DFT results

Within r2SCAN+rVV10, C22H18CuN2O18Yb2 [P-1] is found to have a shear modulus G of 10.5 GPa, a Young modulus of 27.0 GPa, a transverse contraction ratio of 0.29, a mass density of 2.68 g/cc, a hydrostatic bulk modulus of 19.7 GPa and a universal anisotropy factor A_U of 3.0.

As3 Mg1 Ni6 P1 [P-6m2] was studied in DFT (r2SCAN), where its shear modulus G equals 43.5 GPa, its Young modulus equals 120 GPa, its transverse contraction ratio equals 0.38, its mass density equals 7.41 g/cc, its hydrostatic bulk modulus equals 160 GPa and its universal anisotropy factor A_U equals 0.16.

Ir7Sn4B3 [P63/m] was studied in DFT (r2SCAN), where its shear modulus G equals 84.7 GPa, its Young modulus equals 225 GPa, its transverse contraction ratio equals 0.33, its mass density equals 14.5 g/cc, its hydrostatic bulk modulus equals 214 GPa and its universal anisotropy factor A_U equals 0.95.

Within r2SCAN+rVV10, As1 Sb2 Se3 Y6 [C2/m] is found to have a shear modulus G of 47.2 GPa, a Young modulus of 117 GPa, a transverse contraction ratio of 0.24, a mass density of 5.84 g/cc, a hydrostatic bulk modulus of 75.9 GPa and a universal anisotropy factor A_U of 1.0.

Within r2SCAN+rVV10, Cu1 La3 Se7 Sn1 [P6_3] is found to have a shear modulus G of 27.2 GPa, a Young modulus of 70.0 GPa, a transverse contraction ratio of 0.29, a mass density of 6.09 g/cc, a hydrostatic bulk modulus of 54.5 GPa and a universal anisotropy factor A_U of 0.36. Measurements on it find a density of 6.1208 g/cm³ (hexagonal, calculated from X-ray cell).

Within DFT (r2SCAN), YPO [Pnma] is found to have a shear modulus G of 102 GPa, a Young modulus of 243 GPa, a transverse contraction ratio of 0.20, a mass density of 5.18 g/cc, a hydrostatic bulk modulus of 133 GPa and a universal anisotropy factor A_U of 0.24.

Al4 Cr2 O9 [P-3c1] was studied in r2SCAN+U, where its shear modulus G equals 153 GPa, its Young modulus equals 380 GPa, its transverse contraction ratio equals 0.25, its mass density equals 4.42 g/cc, its hydrostatic bulk modulus equals 249 GPa and its universal anisotropy factor A_U equals 0.02.

Within DFT (r2SCAN), C1 F1 La1 O3 [P-62m] is found to have a shear modulus G of 44.2 GPa, a Young modulus of 117 GPa, a transverse contraction ratio of 0.33, a mass density of 4.84 g/cc, a hydrostatic bulk modulus of 112 GPa and a universal anisotropy factor A_U of 0.85. Experimentally, C1 F1 La1 O3 (bastnäsite, P-62c) has a bulk modulus of 105 GPa (Birch-Murnaghan compression fit).

As1 Pa1 [Fm-3m] was studied in DFT (r2SCAN), where its shear modulus G equals 63.8 GPa, its Young modulus equals 163 GPa, its transverse contraction ratio equals 0.28, its mass density equals 10.5 g/cc, its hydrostatic bulk modulus equals 123 GPa and its universal anisotropy factor A_U equals 2.9.

ordered Ta2.5Nb0.5Mn2 [P4/mmm] was studied in DFT (r2SCAN), where its shear modulus G equals 105 GPa, its Young modulus equals 273 GPa, its transverse contraction ratio equals 0.31, its mass density equals 13.5 g/cc, its hydrostatic bulk modulus equals 235 GPa and its universal anisotropy factor A_U equals 0.24.

Within DFT (r2SCAN), Bi1 Li1 O3 [Pccn] is found to have a shear modulus G of 56.7 GPa, a Young modulus of 143 GPa, a transverse contraction ratio of 0.26, a mass density of 7.46 g/cc, a hydrostatic bulk modulus of 96.8 GPa and a universal anisotropy factor A_U of 0.63.

F6 Mg1 V1 [P-1] was studied in r2SCAN+U, where its shear modulus G equals 33.1 GPa, its Young modulus equals 66.6 GPa, its transverse contraction ratio equals 0.00, its mass density equals 3.15 g/cc, its hydrostatic bulk modulus equals 17.4 GPa and its universal anisotropy factor A_U equals 3.1.

Al1 Au1 Hf1 [P-62m] was studied in DFT (r2SCAN), where its shear modulus G equals 76.6 GPa, its Young modulus equals 197 GPa, its transverse contraction ratio equals 0.29, its mass density equals 12.3 g/cc, its hydrostatic bulk modulus equals 153 GPa and its universal anisotropy factor A_U equals 0.34.

Within DFT (r2SCAN), C5 Ti5 W1 [C2/m] is found to have a shear modulus G of 173 GPa, a Young modulus of 420 GPa, a transverse contraction ratio of 0.22, a mass density of 6.63 g/cc, a hydrostatic bulk modulus of 249 GPa and a universal anisotropy factor A_U of 0.09.

As2 Ba1 Cu1 Mn1 [I-4m2] was studied in DFT (r2SCAN), where its shear modulus G equals 30.3 GPa, its Young modulus equals 77.4 GPa, its transverse contraction ratio equals 0.28, its mass density equals 6.09 g/cc, its hydrostatic bulk modulus equals 57.3 GPa and its universal anisotropy factor A_U equals 0.56.

Au1 Cs1 O8 Se2 [C2/m] was studied in DFT (r2SCAN), where its shear modulus G equals 13.8 GPa, its Young modulus equals 34.6 GPa, its transverse contraction ratio equals 0.25, its mass density equals 4.98 g/cc, its hydrostatic bulk modulus equals 18.3 GPa and its universal anisotropy factor A_U equals 3.1.

Within DFT (r2SCAN), S1 Zr2 [Pnnm] is found to have a shear modulus G of 70.2 GPa, a Young modulus of 180 GPa, a transverse contraction ratio of 0.28, a mass density of 6.36 g/cc, a hydrostatic bulk modulus of 136 GPa and a universal anisotropy factor A_U of 0.45.

Within DFT (r2SCAN), Ga1 Rh2 Sc4 Zn1 [R-3m] is found to have a shear modulus G of 45.2 GPa, a Young modulus of 120 GPa, a transverse contraction ratio of 0.33, a mass density of 6.16 g/cc, a hydrostatic bulk modulus of 115 GPa and a universal anisotropy factor A_U of 0.13.

Within DFT (r2SCAN), Sr5SnGe2 [I4/mcm] is found to have a shear modulus G of 24.5 GPa, a Young modulus of 58.8 GPa, a transverse contraction ratio of 0.20, a mass density of 4.23 g/cc, a hydrostatic bulk modulus of 32.4 GPa and a universal anisotropy factor A_U of 0.28.

Within r2SCAN+U, As2 O9 Sr2 V1 [Cc] is found to have a shear modulus G of 46.2 GPa, a Young modulus of 119 GPa, a transverse contraction ratio of 0.29, a mass density of 4.74 g/cc, a hydrostatic bulk modulus of 91.8 GPa and a universal anisotropy factor A_U of 0.77.

Within r2SCAN+U, NiVO4 [C2/m] is found to have a shear modulus G of 55.9 GPa, a Young modulus of 147 GPa, a transverse contraction ratio of 0.31, a mass density of 4.32 g/cc, a hydrostatic bulk modulus of 118 GPa and a universal anisotropy factor A_U of 0.89.

Within DFT (r2SCAN), Cu1 Mg3 Sn1 [Pmma] is found to have a shear modulus G of 16.5 GPa, a Young modulus of 44.7 GPa, a transverse contraction ratio of 0.35, a mass density of 4.15 g/cc, a hydrostatic bulk modulus of 50.4 GPa and a universal anisotropy factor A_U of 2.6.

Hf1 O4 Sn1 [I-4m2] was studied in DFT (r2SCAN), where its shear modulus G equals 48.8 GPa, its Young modulus equals 134 GPa, its transverse contraction ratio equals 0.38, its mass density equals 7.20 g/cc, its hydrostatic bulk modulus equals 182 GPa and its universal anisotropy factor A_U equals 1.6.

Within DFT (r2SCAN), Al2 Cr1 V5 [I4/mmm] is found to have a shear modulus G of 97.5 GPa, a Young modulus of 242 GPa, a transverse contraction ratio of 0.24, a mass density of 5.50 g/cc, a hydrostatic bulk modulus of 154 GPa and a universal anisotropy factor A_U of 0.17.